Calculated properties

revPBE predicts that Hf4NbN5 (I4/mmm) (biaxially strained by -1.2% in the (100) plane) (remark: doubtful) has a density of states within about 0.2 eV of the Fermi level of 0.329 states/eV per atom.
PBE+U predicts that cubic perovskite rubidium nickel fluoride has a largest spin moment on one atom of 1.858 μB.
PBEsol gives ordered SrZr0.5Ti0.5O3 (P4/mmm) (under 2 GPa) a volume of 12.9 Å³ per atom.
r2SCAN+rVV10 gives ordered W0.5Mo0.5O2 (Cm) (under 1 GPa) a hole mass (harmonic mean over directions) of 0.469 m_e.